First-principles data

crystal & system & method & remark & result \\
\hline
Co(acac)2 + SiH$_2$Cl$_2$ → Co(SiHCl$_2$)(acac) + Hacac (gas-phase silylation) & Hacac: acetylacetone (enol), acac: acetylacetonate & PBE0-D3(BJ)//ωB97X-D3(BJ) & not checked against measurements & reaction enthalpy at 298 K 148.4 kJ/mol \\
rearranged form of bare C54-TiSi2(001), after adsorbing 0.6 O per nm² & removal of one surface atom as Ti(g), 1.57 nm² cell & RPBE//r2SCAN+rVV10 & not checked against measurements; a rebuilt layer, which a real surface needn't reach; an upper bound & removal energy (at the easiest site found, with any ligands taken from the surface) 6.74 eV \\